Simulation summary

With DFT (r2SCAN), we obtain for CrFe3As4 in P-42m a shear modulus of 9 GPa and a Young's modulus of 23 GPa.